At the DFT (r2SCAN) level, the (010) surface plane of Ti<sub>4</sub>Ca<sub>4</sub>O<sub>11</sub> [P1, No. 1] (O-terminated, with Ca beneath and, on the other side, terminated by 2 O, with CaO beneath) shows a mean surface energy of 1.09 J/m² and a mean tensile surface stress averaged over directions of 0.2 N/m.

According to r2SCAN+rVV10, the (001) surface plane of ordered La<sub>3</sub>PSe<sub>1.5</sub>S<sub>0.5</sub> [C2/m, No. 12] (S-terminated, with La beneath and, on the other side, La-terminated, with Se, La, P, La, Se, La and P beneath) has a mean surface energy of 1.22 J/m² and a mean tensile surface stress averaged over directions of 0.4 N/m.